ωB97X-D3(BJ) predicts that the reactant-side complex (gas-phase protolysis, BCl₃ + N₂H₄ → BCl₂NHNH₂ + HCl) (spin singlet) has a distance between the H and Cl atoms that become bonded in the reaction of 2.65 Å and a Mayer bond order of the H–Cl bond formed in the reaction of 0.04.
ωB97X-D3(BJ) gives the reactant-side complex (gas-phase protolysis, MoOCl₄ + CH₃OH → MoO(CH₃O)Cl₃ + HCl) (spin singlet) a distance between the H and Cl atoms that become bonded in the reaction of 2.64 Å and a Mayer bond order of the H–Cl bond formed in the reaction of 0.00.
ωB97X-D3(BJ) predicts that the TiCl₄·(CH₃)₂NNH₂ adduct preceding gas-phase protolysis to Ti(CH₃N(CH₃)NH)Cl₃ and HCl (spin singlet) has a distance between the H and Cl atoms that become bonded in the reaction of 2.57 Å and a Mayer bond order of the H–Cl bond formed in the reaction of 0.04.
ωB97X-D3(BJ) predicts that the post-reaction complex of the silylation AlCl₃ + SiH₄ → Al(SiH₃)Cl₂ + HCl in the gas phase (spin singlet) has a distance between the H and Cl atoms that become bonded in the reaction of 1.29 Å and a Mayer bond order of the H–Cl bond formed in the reaction of 0.93.